Calculated properties

a-InZnO (In:Zn = 1:3), O atom (bonded to 1 In and 3 Zn at 1.97 to 2.22 Å), defect-free, melt-quenched sample 5 / LAK on r²SCAN geometries (remark: such values missed their lab check; a learned potential made the glass) / ¹⁷O C_Q: -2.02 MHz
a-GaZnO (Ga:Zn = 5:1), O atom (bonded to 3 Ga; 2.63 Å from the defect) at interstitial H (charge +1; as a hydroxyl; nearest metals Ga at 2.4 Å, Ga at 2.4 Å, Ga at 2.8 Å, Ga at 3.0 Å and Ga at 3.1 Å) / HSE06 on r²SCAN geometries (remark: such values missed their lab check; a learned potential made the glass) / ¹⁷O C_Q: 2.62 MHz
amorphous InGaZnO_x (In/Ga/Zn molar ratio 1/2/1), O atom (neighbours Ga at 1.85 Å (which has 4 O), Ga at 2.08 Å (5 O), In at 2.12 Å (5 O); 2.16 Å from the defect) at an O vacancy (charge +2; the missing O was bonded to 1 In and 3 Ga; nearest metals In at 2.0 Å, Ga at 2.3 Å, Ga at 2.3 Å, Ga at 2.6 Å and Ga at 3.4 Å) / LAK on r²SCAN geometries (remark: such values missed their lab check; a learned potential made the glass; includes a lasting rearrangement of the glass) / ¹⁷O C_Q: 4.26 MHz / electric-field-gradient (EFG) asymmetry η: 0.50
amorphous InGaZnO_x (In/Ga/Zn molar ratio 1/3/2), O atom (bonded to 1 In and 3 Zn; to 1 In and 2 Zn without the defect; 2.93 Å from the defect) at interstitial H (charge -1; as a hydroxyl; nearest metals Ga at 2.3 Å, Zn at 2.5 Å, Zn at 3.0 Å, In at 3.2 Å and Zn at 3.4 Å) / LAK on r²SCAN geometries (remark: such values missed their lab check; a learned potential made the glass; metals trap two of the electrons, and in HSE06 such forms are almost never as stable as charge +1) / ¹⁷O C_Q: -2.61 MHz
amorphous InGaZnO_x (In/Ga/Zn molar ratio 1/4/1), O atom (bonded to 1 In, 1 Ga and 1 Zn; 3.06 Å from the defect) at an O vacancy (charge 0; the missing O was bonded to 1 In, 1 Ga and 1 Zn; nearest metals Ga at 1.5 Å, In at 1.8 Å, Zn at 2.5 Å, Ga at 3.3 Å and Ga at 3.5 Å) / HSE06 on r²SCAN geometries (remark: such values missed their lab check; a learned potential made the glass) / ¹⁷O C_Q: 5.61 MHz
a-GaZnO (Ga:Zn = 1:2), O atom (bonded to 2 Ga and 1 Zn; 3.40 Å from the defect) at interstitial H (charge -1; as a hydroxyl; nearest metals Ga at 2.3 Å, Zn at 2.4 Å, Zn at 2.6 Å, Zn at 2.7 Å and Zn at 3.0 Å) / r²SCAN (remark: such values missed their lab check; a learned potential made the glass; metals trap two of the electrons, and in HSE06 such forms are almost never as stable as charge +1; includes a lasting rearrangement of the glass) / ¹⁷O C_Q: -4.16 MHz / electric-field-gradient (EFG) asymmetry η: 0.74
a-InZnO (In:Zn = 1:5), O atom (bonded to 4 Zn at 1.91 to 2.05 Å), defect-free, melt-quenched sample 4 / LAK on r²SCAN geometries (remark: such values missed their lab check; a learned potential made the glass) / ¹⁷O C_Q: 1.66 MHz
a-GaZnO (Ga:Zn = 1:1), O atom (bonded to 1 Ga and 2 Zn; 3.03 Å from the defect) at interstitial H (charge +1; as a hydroxyl; nearest metals Zn at 2.4 Å, Zn at 2.4 Å, Zn at 2.6 Å, Ga at 2.7 Å and Zn at 2.7 Å) / HSE06 on r²SCAN geometries (remark: such values missed their lab check; a learned potential made the glass; includes a lasting rearrangement of the glass) / ¹⁷O C_Q: 3.78 MHz
amorphous InGaZnO_x (In/Ga/Zn molar ratio 1/1/2), O atom (bonded to 1 In and 3 Zn; 3.10 Å from the defect) at an O vacancy (charge +2; the missing O was bonded to 2 In and 2 Zn; nearest metals Zn at 2.3 Å, In at 2.3 Å, In at 2.4 Å, Zn at 2.9 Å and Zn at 3.2 Å) / HSE06 on r²SCAN geometries (remark: such values missed their lab check; a learned potential made the glass; includes a lasting rearrangement of the glass) / ¹⁷O C_Q: 2.89 MHz
amorphous InGaZnO_x (In/Ga/Zn molar ratio 2/1/3), O atom (bonded to 1 In and 2 Zn at 1.88 to 2.06 Å), defect-free, melt-quenched sample 3 / r²SCAN with semicore states (remark: such values missed their lab check; a learned potential made the glass) / ¹⁷O C_Q: 5.20 MHz
amorphous In-Ga-Zn oxide (In:Ga:Zn = 2:1:2), O atom (bonded to 2 In and 2 Zn at 2.03 to 2.13 Å), defect-free, quenched sample 6 / LAK on r²SCAN geometries (remark: such values missed their lab check; a learned potential made the glass; the sign means little, as η is near 1) / ¹⁷O C_Q: 2.66 MHz
a-InZnO (In:Zn = 1:2), O atom (bonded to 2 In and 2 Zn; 3.41 Å from the defect) at interstitial H (charge +1; as a hydroxyl; nearest metals Zn at 2.5 Å, Zn at 2.5 Å, Zn at 2.7 Å, Zn at 2.7 Å and In at 2.8 Å) / r²SCAN (remark: such values missed their lab check; a learned potential made the glass) / ¹⁷O C_Q: -3.41 MHz / electric-field-gradient (EFG) asymmetry η: 0.69
amorphous InGaZnO_x (In/Ga/Zn molar ratio 3/2/1), O atom (bonded to 1 In and 2 Ga; 2.20 Å from the defect) at interstitial H (charge -1; as a hydroxyl; nearest metals Ga at 2.3 Å, Ga at 2.6 Å, Zn at 2.6 Å, Ga at 2.7 Å and In at 2.9 Å) / r²SCAN (remark: such values missed their lab check; a learned potential made the glass; it may ionize in a larger cell; metals trap two of the electrons, and in HSE06 such forms are almost never as stable as charge +1) / ¹⁷O C_Q: 3.50 MHz / electric-field-gradient (EFG) asymmetry η: 0.86
a-GaZnO (Ga:Zn = 1:5), O atom (bonded to 4 Zn at 1.94 to 2.05 Å), defect-free, melt-quenched sample 5 / r²SCAN with semicore states (remark: such values missed their lab check; a learned potential made the glass) / ¹⁷O C_Q: -2.43 MHz
amorphous InGaZnO_x (In/Ga/Zn molar ratio 2/3/1), O atom (bonded to 1 In, 1 Ga and 2 Zn; 3.95 Å from the defect) at an O vacancy with one H 2.5 Å away (charge -1; as H on metal; the missing O was bonded to 2 Ga and 1 Zn; the metals nearest to the vacant site are Ga at 1.4 Å, Zn at 1.6 Å, Ga at 2.9 Å, Ga at 3.4 Å and Zn at 3.4 Å) / HSE06 on r²SCAN geometries (remark: such values missed their lab check; a learned potential made the glass; metals trap two of the electrons, and in HSE06 such forms are almost never as stable as charge +1) / ¹⁷O C_Q: -3.29 MHz
amorphous InGaZnO_x (In/Ga/Zn molar ratio 4/1/1), O atom (bonded to 4 In; 3.17 Å from the defect) at interstitial H (charge +1; as a hydroxyl; nearest metals In at 2.6 Å, In at 2.7 Å, In at 2.7 Å, In at 3.0 Å and In at 3.1 Å) / HSE06 on r²SCAN geometries (remark: such values missed their lab check; a learned potential made the glass) / ¹⁷O C_Q: 3.49 MHz
amorphous InGaZnO_x (In/Ga/Zn molar ratio 1/3/6), O atom (bonded to 4 Zn at 1.95 to 2.06 Å), defect-free, melt-quenched sample 6 / r²SCAN with semicore states (remark: such values missed their lab check; a learned potential made the glass) / ¹⁷O C_Q: 2.55 MHz
amorphous In-Ga oxide (In:Ga = 1:5), O atom (bonded to 1 In and 2 Ga at 1.79 to 2.16 Å), defect-free, quenched sample 4 / LAK on r²SCAN geometries (remark: such values missed their lab check; a learned potential made the glass) / ¹⁷O C_Q: 4.74 MHz
a-InGaO (In:Ga = 1:1), O atom (bonded to 1 In and 2 Ga; 3.33 Å from the defect) at an O vacancy with one H 2.1 Å away (charge -1; as H on metal; the missing O was bonded to 3 Ga; the metals nearest to the vacant site are Ga at 1.7 Å, In at 1.7 Å, Ga at 2.7 Å, Ga at 3.3 Å and Ga at 3.4 Å) / LAK on r²SCAN geometries (remark: such values missed their lab check; a learned potential made the glass; metals trap two of the electrons, and in HSE06 such forms are almost never as stable as charge +1; includes a lasting rearrangement of the glass) / ¹⁷O C_Q: 3.24 MHz
a-InZnO (In:Zn = 5:1), O atom (bonded to 4 In; 3.56 Å from the defect) at an O vacancy holding one H (charge -1; as H on metal; the missing O was bonded to 3 In; nearest metals In at 1.8 Å, In at 2.1 Å, In at 2.4 Å, In at 3.4 Å and In at 3.6 Å) / LAK on r²SCAN geometries (remark: such values missed their lab check; a learned potential made the glass; it may ionize in a larger cell; metals trap two of the electrons, and in HSE06 such forms are almost never as stable as charge +1; the sign means little, as η is near 1) / ¹⁷O C_Q: -2.60 MHz
amorphous In-Ga-Zn oxide (In:Ga:Zn = 1:1:4), O atom (bonded to 1 Ga and 2 Zn; 3.17 Å from the defect) at an O vacancy holding one H (charge -1; as H on metal; the missing O was bonded to 2 Ga and 2 Zn; nearest metals Zn at 1.3 Å, Ga at 1.9 Å, Ga at 2.4 Å, Zn at 2.5 Å and Zn at 2.9 Å) / LAK on r²SCAN geometries (remark: such values missed their lab check; a learned potential made the glass; metals trap two of the electrons, and in HSE06 such forms are almost never as stable as charge +1) / ¹⁷O C_Q: 5.23 MHz
amorphous InGaZnO_x (In/Ga/Zn molar ratio 3/1/1), O atom (bonded to 4 In at 2.09 to 2.28 Å), defect-free, melt-quenched sample 5 / r²SCAN with semicore states (remark: such values missed their lab check; a learned potential made the glass) / ¹⁷O C_Q: -1.32 MHz
amorphous InGaZnO_x (In/Ga/Zn molar ratio 3/1/2), O atom (bonded to 2 In and 1 Ga; to 3 In and 1 Ga without the defect; 2.38 Å from the defect) at an O vacancy (charge +2; the missing O was bonded to 2 In, 1 Ga and 1 Zn; nearest metals In at 2.0 Å, Ga at 2.1 Å, In at 2.6 Å, Zn at 2.8 Å and Zn at 3.2 Å) / r²SCAN (remark: such values missed their lab check; a learned potential made the glass; includes a lasting rearrangement of the glass) / ¹⁷O C_Q: 2.33 MHz / electric-field-gradient (EFG) asymmetry η: 0.65
amorphous In-Ga-Zn oxide (In:Ga:Zn = 4:2:3), O atom (bonded to 2 In, 1 Ga and 1 Zn; 3.04 Å from the defect) at an O vacancy (charge 0; the missing O was bonded to 1 In, 1 Ga and 1 Zn; nearest metals Ga at 1.7 Å, Zn at 1.9 Å, In at 2.4 Å, Zn at 3.0 Å and Zn at 3.5 Å) / HSE06 on r²SCAN geometries (remark: such values missed their lab check; a learned potential made the glass) / ¹⁷O C_Q: 2.92 MHz
a-InZnO (In:Zn = 2:1), O atom (bonded to 3 In and 1 Zn; 3.12 Å from the defect) at an O vacancy (charge 0; the missing O was bonded to 3 In; nearest metals In at 1.9 Å, In at 2.0 Å, In at 2.5 Å, Zn at 3.0 Å and Zn at 3.1 Å) / r²SCAN (remark: such values missed their lab check; a learned potential made the glass) / ¹⁷O C_Q: 4.87 MHz / electric-field-gradient (EFG) asymmetry η: 0.24
amorphous In-Ga oxide (In:Ga = 1:2), O atom (bonded to 3 In; 3.33 Å from the defect) at interstitial H (charge -1; as a hydroxyl; nearest metals Ga at 2.4 Å, Ga at 2.5 Å, Ga at 2.5 Å, In at 2.9 Å and Ga at 3.2 Å) / HSE06 on r²SCAN geometries (remark: such values missed their lab check; a learned potential made the glass; metals trap two of the electrons, and in HSE06 such forms are almost never as stable as charge +1) / ¹⁷O C_Q: 6.17 MHz
amorphous InGaZnO_x (In/Ga/Zn molar ratio 2/1/1), O atom (bonded to 2 Ga and 1 Zn; 3.07 Å from the defect) at an O vacancy with one H 2.1 Å away (charge -1; as H on metal; the missing O was bonded to 2 In and 1 Ga; the metals nearest to the vacant site are Ga at 1.5 Å, In at 1.7 Å, In at 2.3 Å, Ga at 3.8 Å and In at 3.9 Å) / r²SCAN (remark: such values missed their lab check; a learned potential made the glass; metals trap two of the electrons, and in HSE06 such forms are almost never as stable as charge +1; the sign means little, as η is near 1) / ¹⁷O C_Q: 4.77 MHz / electric-field-gradient (EFG) asymmetry η: 1
amorphous Ga-Zn oxide (Ga:Zn = 2:1), O atom (bonded to 2 Ga and 1 Zn; 3.68 Å from the defect) at interstitial H (charge -1; as H on metal; nearest metals Zn at 1.6 Å, Ga at 1.9 Å, Ga at 2.9 Å, Ga at 2.9 Å and Ga at 3.0 Å) / HSE06 on r²SCAN geometries (remark: such values missed their lab check; a learned potential made the glass; usually not the lowest form at this charge) / ¹⁷O C_Q: 5.03 MHz
a-InGaO (In:Ga = 2:1), O atom (bonded to 2 In and 1 Ga; 2.97 Å from the defect) at interstitial H (charge -1; as a hydroxyl; nearest metals In at 2.6 Å, In at 2.8 Å, In at 2.8 Å, In at 2.8 Å and Ga at 2.8 Å) / HSE06 on r²SCAN geometries (remark: such values missed their lab check; a learned potential made the glass; metals trap two of the electrons, and in HSE06 such forms are almost never as stable as charge +1; includes a lasting rearrangement of the glass; the sign means little, as η is near 1) / ¹⁷O C_Q: 3.62 MHz
Ga₂O₃ (amorphous), O atom (bonded to 3 Ga; 3.21 Å from the defect) at interstitial H (charge +1; as a hydroxyl; nearest metals Ga at 2.5 Å, Ga at 2.5 Å, Ga at 2.7 Å, Ga at 2.9 Å and Ga at 3.1 Å) / HSE06 on r²SCAN geometries (remark: such values missed their lab check; a learned potential made the glass) / ¹⁷O C_Q: 6.53 MHz
amorphous InGaZnO_x (In/Ga/Zn molar ratio 5/1/6), O atom (bonded to 2 In and 2 Zn at 1.93 to 2.27 Å), defect-free, melt-quenched sample 7 / r²SCAN with semicore states (remark: such values missed their lab check; a learned potential made the glass) / ¹⁷O C_Q: 2.13 MHz
a-InZnO (In:Zn = 1:1), O atom (bonded to 2 In and 2 Zn at 1.96 to 2.19 Å), defect-free, melt-quenched sample 7 / r²SCAN with semicore states (remark: such values missed their lab check; a learned potential made the glass) / ¹⁷O C_Q: -2.41 MHz